Within r²SCAN+rVV10, the reaction HfCp(NMe2)3 → C11H22HfN3* + H* (by C-H scission; HfCp(NMe2)3 = (cyclopentadienyl)tris(dimethylamido)hafnium) at a full inhibitor layer of pivalic acid (bound by tBuCOOH → C5H9O2* + ½ H2; 3.4 per nm²) on bare Cu(111) surface (surface cell area 1.48 nm²) (remark: not checked against measurements; a product has no bond to the surface, and might desorb; the inhibitors move aside, over an unknown barrier) is found to have a reaction energy (from the separated reactants to the adsorbed products) of 0.32 eV.

the SiI3(a) → SiI2(a) + I(a) step on the C49-TiSi2(021) slab terminated by Si (bulk cell with a < c < b) was studied in optB88-vdW//rev-vdW-DF2 (remark: not checked against measurements; the surface itself rearranges; an adsorbate has partly split), where its reaction energy (each species adsorbed separately) equals -0.64 eV.

The reaction SbH3(g) → SbH2* + H* (dissociative adsorption; SbH2 goes to the Ge atom and H to the Si atom) at neighbouring atoms of two dimers in one row (bare Si and bare Ge) on clean Si(001)-2×1 (2.36 nm² cell) was studied in r²SCAN+rVV10 (remark: not checked against measurements), where its reaction energy (from the separated reactants to the product) equals -2.24 eV.

the reaction C2H5* → C2H4* + H* on Co/Si-terminated CoSi(100) precovered with 15.4 Si per nm² (1.17 nm² cell) was studied in r²SCAN+rVV10//rev-vdW-DF2 (remark: not checked against measurements; the surface itself rearranges; the layer rearranges into a higher form than its reference, and a lower one may exist; the slab's lower magnetic state isn't used), where its reaction energy (each species adsorbed separately) equals -0.23 eV.

The reaction Si-F + HBr → Si-Br + HF of one molecule with one Si-F bond in amorphous fluorinated silicon oxide (SiOF) with 7 at.% fluorine (simulation cell Si36F8O68) (single representative site, d(Si–F) = 1.57 Å, attacked Si coordination: 1 F + 3 O, leaving F coordination: 1 Si) was studied in r²SCAN+rVV10 (remark: this method missed its lab check on reaction energies; the glass is a bond-switching model), where its reaction energy (from the free gas and the empty glass, with the by-product removed to the gas, negative if favourable) equals 0.78 eV.

The reaction Ru(C6H6)(chd) → Ru(C6H6)* + chd (with further changes of bonds; Ru(C6H6)(chd) = (benzene)(1,3-cyclohexadiene)ruthenium) on amorphous SiO2 with 4.1 OH per 100 Å² of surface (surface cell area 1.45 nm²) was studied in optB88-vdW//r²SCAN+rVV10 (remark: not checked against measurements; one patch of a glass that a learned potential made; the slab has a lower form), where its reaction energy (from the separated reactants to the separated products, with the surface annealed) equals 0.75 eV.

the reaction MoCp2* + H* → Mo(Cp)* + CpH* on Mo(321) was studied in optB88-vdW//rev-vdW-DF2 (remark: this method puts whole depositions too far uphill), where its reaction energy (each species adsorbed separately) equals 0.58 eV.

Within optB88-vdW//rev-vdW-DF2, the elementary step CH3OH* → CH3* + OH* on Si-terminated PtSi(011) (b < a < c setting) (remark: not checked against measurements) is found to have a reaction energy (each species adsorbed separately) of -2.43 eV.

the reaction Ru(CO)2* → Ru(CO)* + CO* on Ru(0001) precovered with 7.9 CO per nm² (1.02 nm² cell) was studied in optB88-vdW//rev-vdW-DF2 (remark: this method puts whole depositions too far uphill; an adsorbed state may be short-lived), where its reaction energy (each species adsorbed separately) equals 0.34 eV.

the surface reaction Al(C2H5)2F_ads → Al(C2H5)F_ads + C2H5_ads on Al3Ta(110), Al termination was studied in optB88-vdW//rev-vdW-DF2 (remark: this method puts whole depositions too far uphill), where its reaction energy (each species adsorbed separately) equals 0.21 eV.

The reaction [C4H9S]* + HfCl4 → Cl* + [C4H9S]HfCl3 at a full inhibitor layer of butanethiol (bound by BuSH + OH* → C4H9S* + H2O; 3.3 per nm²), less one molecule per cell, on amorphous HfO2 with 6.7 OH per 100 Å² of surface (surface cell area 1.19 nm²) was studied in HSE06-D3(BJ)//r²SCAN+rVV10 (remark: not checked against measurements; one patch of a glass that a learned potential made; the separated products may be too high), where its reaction energy (from the separated reactants to the separated products) equals 0.71 eV.

cyclo[CCHCH(O)CHCHCH]* + * → cyclo[CCCH(O)CHCHCH]* + H* over Ir(211) was studied in r²SCAN+rVV10//rev-vdW-DF2 (remark: not checked against measurements), where its reaction energy (each species adsorbed separately) equals -0.57 eV.